We ran r2SCAN on an O atom (bonded to 2 Ga and 2 Zn; 2.86 Å from the defect) at an O vacancy holding two H (charge +2; as one H on metal and a hydroxyl; the missing O was bonded to 2 Ga and 1 Zn; nearest metals Ga at 1.8 Å, Zn at 2.0 Å, Ga at 2.7 Å, Zn at 3.1 Å and Zn at 3.6 Å) in low-density a-InGaZnO4 model with ρ = 5.24 g·cm⁻³ (remark: such values missed their lab check; a learned potential made the glass) and found that its ¹⁷O QCC (C_Q) is 1.81 MHz and its electric-field-gradient (EFG) asymmetry η is 0.89.